Computed values

| compound | case | theory | remark | bonded O–Ti distance [Å] | O(surface)-Ti(adsorbate) bond distance [Å] | hydrogen-bond distance to the H of the donor O–H group [Å] |
|---|---|---|---|---|---|---|
| hydroxylated anatase TiO2(001) surface (4.7 terminal OH/nm²) | surface O atom (bonded to Ti, and to Ti of the adsorbate; accepting an H bond from O; level with the adsorbate-free surface's top heavy atom; one of 2 alike) beside the adsorbed product of the step O-H* + O-Ti(C5Me5)(OMe)2* → (O)2Ti(C5Me5)(OMe)* + MeOH (earlier: Ti(C5Me5)(OMe)3 binds at O-H and loses OMe as MeOH), adsorbate coverage of 0.78 per nm² | r²SCAN+rVV10 | the real surface's full reconstruction is left out; the product may have lower forms | 1.82 | 1.91 | 1.60 |